DFT (r2SCAN) run on Ga3In3Sc2N8 (space group P3m1) (remark: without LO-TO splitting) finished: highest Γ-point phonon frequency = 707 cm-1
PET-OMAD-S (machine-learned potential) run on AlGaAu3Sb5 (space group R3m), on the lattice of In3GaAlSb5 (remark: without LO-TO splitting) finished: highest Γ-point phonon frequency = 263 cm-1
PET-OMat-S (machine-learned potential) run on Pt3Mn2 (space group I4/mmm) (remark: not the ground state; without LO-TO splitting) finished: highest Γ-point phonon frequency = 245 cm-1
PET-MAD-S 1.6 (machine-learned potential) run on AgTlTe (space group P-6m2) (remark: without LO-TO splitting) finished: highest Γ-point phonon frequency = 145 cm-1
DFT (r2SCAN) run on In4GaSb5 (space group Imm2), +2.4% biaxial strain in the (001) plane, other dimensions held (remark: without LO-TO splitting) finished: highest Γ-point phonon frequency = 188 cm-1
SevenNet-0 (machine-learned potential) run on Ni2LaMgSb2 (space group P-3m1), on the lattice of MgLaNi2As2 (remark: without LO-TO splitting) finished: highest Γ-point phonon frequency = 330 cm-1
HISS run on AlCo2Si (space group Fm-3m), -0.8% biaxial strain in the (110) plane (remark: without LO-TO splitting) finished: highest Γ-point phonon frequency = 394 cm-1
DFT (r2SCAN) run on Al2BAs3 (space group P3m1), at 4.5 GPa (remark: without LO-TO splitting) finished: highest Γ-point phonon frequency = 659 cm-1
DFT (r2SCAN) run on CoPtCu10 (space group C2/m), at 6 GPa (remark: without LO-TO splitting) finished: highest Γ-point phonon frequency = 279 cm-1
DFT (r2SCAN) run on SnZnCu2Se3Te (space group Cm) (remark: without LO-TO splitting) finished: highest Γ-point phonon frequency = 220 cm-1
DFT (PBEsol) run on BiSnHgP (space group I212121), on the lattice of HgSnBiAs (remark: without LO-TO splitting) finished: highest Γ-point phonon frequency = 262 cm-1
hybrid DFT (HSE06) run on NiBa3O4 (space group I4/mmm), on the lattice of Ba3PtO4 (remark: without LO-TO splitting) finished: highest Γ-point phonon frequency = 536 cm-1